Calculated properties

HSE06 gives Fe4O5 (Cmcm, #63) a HSE06-calculated average altermagnetic (AM) splitting of opposite-spin bands of 0.000 eV. r²SCAN+U predicts that Cs3Fe3Ru2O12 (P1, #1) has a magnetic moment of 0.45 μB per atom.